First-principles data

Crystal & Symmetry & Case & Functional & Remark & Surface energy [J/m²] \\
\hline
RbGaPH & P3m1 & (11-20) surface, 7.9 Å film & MS1 & doubtful: it includes the strain energy of another functional's geometry & 0.4 \\